{"formula": "GaInO4Zn", "sg": "R3m", "xc": "LDA", "electron band mass [m₀]": 0.19, "experimental value": "GaInO4Zn (amorphous): electron mass = 0.34 m_e"}